Compound, Space group, System, Theory, Remark, Result, experiment
GeSi₅N₈, R3̄m, "C at the N position (next to 4 Si), substitution level 1/16", HSE06 hybrid DFT, "doubtful: the moment doesn't fit the electron count, so bands are partly filled on this k-mesh", calculated largest energy gap near the Fermi level 1.776 eV; calculated occupied-unoccupied gap 0.000 eV; M_tot per cell 0.778 Bohr magnetons; max. atomic spin moment m_s 0.277 Bohr magnetons, -
Ti₂SrBaO₆, I4mm, -, HSE06 hybrid DFT, -, calculated largest energy gap near the Fermi level 3.272 eV; calculated occupied-unoccupied gap 3.272 eV, "Ba0.5Sr0.5TiO3 (alloy, Pm-3m): optical gap = 3.96 eV (film)"